DFT results

hexagonal BN, vacancy–Si complex (v_B–Si_B), at the measured lattice, charge 0, atom: B with 2 N at 1.41 to 1.44 Å and 1 Si at 2.00 Å, 2.0 Å from the defect / r²SCAN / ground-state Bader charge of B 1.00 e / change in B Bader charge relative to the perfect crystal -1.22 e